Computed values

gas-phase protolysis SiH(CH3)3 + CH3C(O)OH → SiH(CH3)2(OC(CH3)(O)) + CH4 by ωB97M-V//ωB97X-D3(BJ) -> H(products) − H(reactants) at 298 K -103.0 kJ/mol, ΔG_rxn (100 °C, 1 bar) -93.4 kJ/mol, ΔG_rxn (200 °C, 1 bar) -90.2 kJ/mol, ΔG_rxn (300 °C, 1 bar) -87.0 kJ/mol, ΔG_rxn (400 °C, 1 bar) -83.6 kJ/mol
bimolecular gas-phase exchange SnCl₄ + GeH₄ → SnHCl₃ + GeH₃Cl by r2SCAN-D4//ωB97X-D3(BJ) (remark: not checked against measurements) -> H(products) − H(reactants) at 298 K 5.6 kJ/mol
gas-phase silylation Cu(iPr-amd) + SiH2Cl2 → Cu(SiHCl2) + HiPr-amd, HiPr-amd: N,N'-diisopropylacetamidine, iPr-amd: N,N'-diisopropylacetamidinate by PBE0-D3(BJ)//ωB97X-D3(BJ) (remark: not checked against measurements) -> H(products) − H(reactants) at 298 K -22.0 kJ/mol
oxidative addition RhH(CO)₃(g) + PH₃(g) → RhH₂(PH₂)(CO)₃(g) by r2SCAN-D4//ωB97X-D3(BJ) (remark: the same calculation in ωB97M-V missed its lab check on transition metals' reaction enthalpies) -> H(products) − H(reactants) at 298 K -30.0 kJ/mol
gas-phase protolysis ScCp2Cl + HCOOH → Sc(HCOO)CpCl + CpH by r2SCAN-D4//ωB97X-D3(BJ) (remark: the same calculation in ωB97M-V missed its lab check on transition metals' reaction enthalpies) -> H(products) − H(reactants) at 298 K -43.4 kJ/mol
gas-phase ligand exchange CuI + Al(N(CH3)2)3 → Cu(N(CH3)2) + Al(N(CH3)2)2I by r2SCAN-D4//ωB97X-D3(BJ) (remark: not checked against measurements) -> H(products) − H(reactants) at 298 K 102.0 kJ/mol
gas-phase reaction between TiF₄ and GeH₃ yielding TiF₃ and GeH₃F by abstraction by r2SCAN-D4//ωB97X-D3(BJ) (remark: the same calculation in ωB97M-V missed its lab check on transition metals' reaction enthalpies) -> H(products) − H(reactants) at 298 K 59.4 kJ/mol
gas-phase conversion of PtCl₂(CO)₂ to Pt(OOH)Cl(CO)₂ via protonolysis by H₂O₂ with release of HCl by r2SCAN-D4//ωB97X-D3(BJ) (remark: the same calculation in ωB97M-V missed its lab check on transition metals' reaction enthalpies) -> H(products) − H(reactants) at 298 K 46.1 kJ/mol
gas-phase protolysis MoHCp(CO)3 + N2H4 → Mo(NH2NH)Cp(CO)3 + H2 by PBE0-D3(BJ)//ωB97X-D3(BJ) (remark: the same calculation in ωB97M-V missed its lab check on transition metals' reaction enthalpies) -> H(products) − H(reactants) at 298 K 84.1 kJ/mol
bimolecular gas-phase exchange TaH(CH₃)₂Cl₂ + SiH₄ → TaH₂(CH₃)Cl₂ + SiH₃CH₃ by r2SCAN-D4//ωB97X-D3(BJ) (remark: not checked against measurements) -> H(products) − H(reactants) at 298 K 10.2 kJ/mol
gas-phase ligand exchange Rh(Me-amd)(CO)2 + GeH4 → RhH(CO)2 + GeH3N(C(CH3)(NCH3))(CH3), Me-amd: N,N'-dimethylacetamidinate by PW6B95-D3(BJ)//ωB97X-D3(BJ) (remark: not checked against measurements) -> H(products) − H(reactants) at 298 K 119.8 kJ/mol
the gas-phase protolysis SiF2(CH3)(N(CH3)2) + HF → SiF3N(CH3)2 + CH4 by r2SCAN-D4//ωB97X-D3(BJ) -> H(products) − H(reactants) at 298 K -149.8 kJ/mol
gas-phase Rh(acac)(cod) + H₂O₂ → Rh(OOH)(cod) + Hacac, Hacac: acetylacetone (enol), acac: acetylacetonate, cod: 1,5-cyclooctadiene by r2SCAN-D4//ωB97X-D3(BJ) (remark: the same calculation in ωB97M-V missed its lab check on transition metals' reaction enthalpies) -> H(products) − H(reactants) at 298 K 85.0 kJ/mol
the gas-phase protolysis W(NH2)F5 + NH3 → W(NH2)2F4 + HF by PBE0-D3(BJ)//ωB97X-D3(BJ) (remark: the same calculation in ωB97M-V missed its lab check on transition metals' reaction enthalpies) -> H(products) − H(reactants) at 298 K 36.9 kJ/mol
Rh(acac)(CO) + H₂S → RhH(acac)(SH)(CO) (gas-phase oxidative addition), acac: acetylacetonate by PBE0-D3(BJ)//ωB97X-D3(BJ) (remark: the same calculation in ωB97M-V missed its lab check on transition metals' reaction enthalpies) -> H(products) − H(reactants) at 298 K -119.8 kJ/mol
oxidative addition RuH₂(PF₃)₃(g) + CH₃CH₂I(g) → RuH₂(C₂H₅)I(PF₃)₃(g) by ωB97M-V//ωB97X-D3(BJ) (remark: this method missed its lab check on transition metals' reaction enthalpies; a species has a lower, rearranged form) -> H(products) − H(reactants) at 298 K -52.7 kJ/mol, ΔG_rxn (100 °C, 1 bar) 23.1 kJ/mol, ΔG_rxn (200 °C, 1 bar) 44.1 kJ/mol, ΔG_rxn (300 °C, 1 bar) 65.0 kJ/mol, ΔG_rxn (400 °C, 1 bar) 85.8 kJ/mol